Computed values

r2SCAN+rVV10 predicts that K$_{2}$PbSnBr$_{6}$ (No. 146) has a hole mass (in the ab plane) of 0.38 m_e and a hole mass (along c) of 0.44 m_e.